DFT results

orthorhombic NiSi (nickel silicide) [Pnma], MnP-type, b < a < c, uniaxial tension along [101], all other stress components relaxed
functional: r²SCAN
remark: this method missed its lab check; not well converged with the k-mesh, so an early peak may not be real
ratio of the ideal strength to the Young's modulus: 0.032